Simulation summary

When a Cr substitutional in diamond-cubic Ge in Fd-3m (charge -1, 3 unpaired electrons, no free-carrier scattering, 1e20 defects/cm³, 300 K, relaxation-time approximation) is calculated with r²SCAN + T-matrix and Boltzmann transport (remark: this method missed its lab check on dopants that give free carriers; leaves out scattering by the defect's spin or reorientation), the frequency at which the cumulative κ_L reaches 50% of its total is 2.5 THz and the MFP below which phonons contribute 50% of the lattice thermal conductivity is 72 nm.